CrF$_{3}$ (R$\bar{3}$c)
functional: B3LYP
remark: in its own antiferromagnetic order
magnetization M: 0.0 Bohr magnetons per atom

Heusler AlHfNi$_{2}$
functional: LAK
remark: in its own antiferromagnetic order
magnetization M: 0.0 Bohr magnetons per atom

cubic Laves phase Al$_{2}$Gd
functional: r2SCAN+D3
magnetization M: 2.5 Bohr magnetons per atom
experiment: saturation moment per atom = 2.37 μB (printed per Gd atom)

NbSe$_{3}$ (P2$_{1}$/m)
functional: optB86b-vdW
magnetization M: 0.0 Bohr magnetons per atom